DFT results

At the DFT-r2SCAN level, the (114) SrGe2 surface (I4_1/amd) shows a work function Φ of 3.4 eV. According to Meep, on r²SCAN, Pd3LaBa3Si20 (Pm-3n) has a wire grid polarizer contrast ratio at 365 nm of 39.9 dB and a pass-axis transmittance of the wire grid at 365 nm of 63 %. At the r²SCAN, for one domain at 0 K level, Ga5Mg5SrBa4Na5Se20 (I-4) shows a magnitude of the longitudinal piezoelectric coefficient d_33 along c of 0.0 pC/N. At the DFT-r2SCAN level, the (11-1) Re2CrCa2O12 surface (C2/c) (non-spin-polarized) shows a γ_surf of 0.3 J m⁻². At the DFT-HSE06 level, Na3Ca4P3O15Te (P6_3) shows a calculated min. direct gap of 6.25 eV and a calculated SOC-corrected band gap of 6.23 eV. At the DD-r²SCANH level, anticotunnite Li2O shows an E_g^dir − E_g (DD-r2SCANH) of 0.00 eV. At the r²SCAN+rVV10 level, Nb3TiAg8Sr3O13 (C2) shows a cell volume per atom of 14 A^3/atom. At the DFT-r2SCAN level, Ru3Ti2Sc (P4/mmm) shows a magnetization M of 0.0 μB/atom. According to r²SCAN+rVV10, La2SbTe (R-3m) has a crystal density of 6.36 g/cm^3, a decomposition energy (negative if stable) of -5 meV/atom, a cohesion energy of 5.14 eV/atom and an electronic DOS g(E_F) of 0.45 per eV per atom. At the DFT-r2SCAN level, the (015) surface of Ba3Pt4As4 (Immm) shows a work function Φ of 3.6 eV. According to r²SCAN, from the optical spectrum, W2FeO6 (Immm) (wavelength: 633, thickness: 10) has a free-carrier plasma energy of 3.60 eV. At the r²SCAN+rVV10 level, the (001) TaCu2AgTe4 surface (P-42m) shows an ionization energy of 4.5 eV. At the DFT-r2SCAN level, ThCa3Ge4 (Pmm2) shows a site magnetic moment (max.) of 0.10 μ_B, a net magnetization of 0.03 T and an absolute value of the spin polarization at E_F of 21 %. According to r²SCAN+rVV10, NO2F (Fdd2) has a magnetization M of 0.0 μB/atom. According to DFT-r2SCAN, Al4ZnNi (P4/mmm) (spin-orbit: if heavy) has a line resistivity at 8 nm linewidth and 300 K (square cross-section, r2SCAN with any spin-orbit coupling correction) of 13.2 μΩ·cm. According to DFT-r2SCAN, the (100) Ga2CoS4 surface (I-4) has a γ_surf of 0.7 J m⁻².